{"compound": "K₂YSbS₄", "space_group": "P2/m", "system": "neutral yttrium on the antimony site, 32-atom cell, chemical potentials of the pure elements", "method": "HSE06", "remark": "doubtful: it includes the strain energy of another functional's geometry", "E_f [eV]": -5.61}
{"compound": "Ba₂Pt₃ZnSi₄", "space_group": "P4̄m2", "system": "neutral boron interstitial defect, 30-atom cell, chemical potentials of the pure elements", "method": "PBEsol", "E_f [eV]": 1.18}
{"compound": "ordered Ge₀.₇₅Si₀.₂₅", "space_group": "Pm", "system": "neutral vacancy on the silicon sublattice (site 3 of 4), 64-atom supercell, Si-rich conditions", "method": "HSE06", "remark": "doubtful: it includes the strain energy of another functional's geometry", "E_f [eV]": 3.13}
{"compound": "GeTe", "system": "neutral Ge vacancy in a sheet, 36-atom cell, Ge-rich", "method": "SevenNet-0 (machine-learned potential)", "E_f [eV]": 0.54}
{"compound": "VPt₅Ni₆", "space_group": "Immm", "system": "neutral vacancy on the nickel sublattice (next to 4 Ni, 6 Pt and 2 V), 36-atom cell, chemical potentials of the pure elements", "method": "PBEsol", "E_f [eV]": 1.28}
{"compound": "MgY₂GeO₆", "space_group": "R3̄", "system": "neutral germanium on the magnesium site, 40-atom cell, chemical potentials of the pure elements", "method": "PET-OMat-S (machine-learned potential)", "E_f [eV]": 4.72}
{"compound": "Sc₂Cu₂Si₃", "space_group": "P2₁/m", "system": "neutral copper on the scandium site (12-fold site), 28-atom cell, chemical potentials of the pure elements", "method": "PET-OMat-S (machine-learned potential)", "E_f [eV]": 2.86}
{"compound": "La₅Pd₂Ga", "space_group": "Fmmm", "system": "neutral interstitial palladium, 32-atom cell, chemical potentials of the pure elements", "method": "HSE06", "remark": "doubtful: it includes the strain energy of another functional's geometry", "E_f [eV]": -1.08}
{"compound": "CaHe2ZrF6", "space_group": "Fm-3m", "system": "neutral Ca vacancy, 40-atom cell, from the pure elements", "method": "HSE06", "remark": "doubtful: it includes the strain energy of another functional's geometry", "E_f [eV]": 17.68}
{"compound": "Hf₃Co₂Zn₃", "space_group": "P31m", "system": "neutral vacancy on the cobalt sublattice, 24-atom cell, chemical potentials of the pure elements", "method": "r2SCAN", "E_f [eV]": 0.69}
{"compound": "TaNi₉Si₂", "space_group": "P4/mmm", "system": "neutral vacancy on the nickel sublattice (site 2 of 4), 48-atom cell, chemical potentials of the pure elements", "method": "SevenNet-0 (machine-learned potential)", "E_f [eV]": 0.78}
{"compound": "ordered La₃GeTe₁.₅S₀.₅", "space_group": "P1̄", "system": "neutral vacancy on the lanthanum sublattice (next to 1 Ge, 2 S and 3 Te), 36-atom cell, chemical potentials of the pure elements", "method": "r2SCAN", "E_f [eV]": 2.91}
{"compound": "Mg2Cd2ZnTe5", "space_group": "Cm", "system": "neutral Cu interstitial, 40-atom cell, from the pure elements", "method": "r2SCAN", "E_f [eV]": 2.08}
{"compound": "LiSr2Fe2N3", "space_group": "C2/c", "system": "neutral Fe-on-Sr antisite, 32-atom cell, from the pure elements", "method": "r2SCAN", "remark": "doubtful: it includes the strain energy of another functional's geometry", "E_f [eV]": 3.99}
{"compound": "Ni2CuAl4", "space_group": "R3m", "system": "neutral Cu-on-Ni antisite (next to 3 Al, 3 Cu and 6 Ni), 28-atom cell, from the pure elements", "method": "r2SCAN", "E_f [eV]": 0.14}
{"compound": "Ru₃PtGa₄", "space_group": "R3̄m", "system": "neutral vacancy on the gallium sublattice (8-fold site), 32-atom cell, chemical potentials of the pure elements", "method": "PET-MAD-S 1.6 (machine-learned potential)", "E_f [eV]": 2.68}
{"compound": "NaTl₃Br₄", "space_group": "Cmmm", "system": "neutral vacancy on the thallium sublattice (site 2 of 2), 32-atom cell, chemical potentials of the pure elements", "method": "HSE06", "remark": "doubtful: it includes the strain energy of another functional's geometry", "E_f [eV]": 2.15}
{"compound": "TiNbAl₂", "space_group": "P4/mmm", "system": "neutral vacancy on the aluminum sublattice, 32-atom cell, chemical potentials of the pure elements", "method": "r2SCAN", "E_f [eV]": 2.97}
{"compound": "Sr₂IrPdO₆", "space_group": "P1̄", "system": "neutral lithium interstitial defect, 30-atom cell, chemical potentials of the pure elements", "method": "PBEsol", "E_f [eV]": -2.55}
{"compound": "La₃Au₈In₃", "space_group": "P1̄", "system": "neutral gold on the lanthanum site (17-fold site), 28-atom cell, chemical potentials of the pure elements", "method": "PET-OMat-S (machine-learned potential)", "E_f [eV]": 3.07}
{"compound": "Ti3Mo13", "space_group": "Amm2", "system": "neutral Mo-on-Ti antisite (next to 11 Mo and 3 Ti), 32-atom cell, Ti-rich", "method": "PBEsol", "E_f [eV]": 0.45}
{"compound": "Ta₆NbN₇", "space_group": "Amm2", "system": "neutral vacancy on the nitrogen sublattice (site 4 of 4), 28-atom cell, chemical potentials of the pure elements", "method": "PET-MAD-S 1.6 (machine-learned potential)", "E_f [eV]": 3.40}
{"compound": "Y₂IrPdC", "space_group": "P4/mmm", "system": "neutral vacancy on the iridium sublattice, 40-atom cell, chemical potentials of the pure elements", "method": "HSE06", "remark": "doubtful: it includes the strain energy of another functional's geometry", "E_f [eV]": 4.02}
{"compound": "In₄GaAl₂As₇", "space_group": "R3m", "system": "neutral interstitial indium, 42-atom cell, chemical potentials of the pure elements", "method": "PBEsol", "remark": "doubtful", "E_f [eV]": 2.01}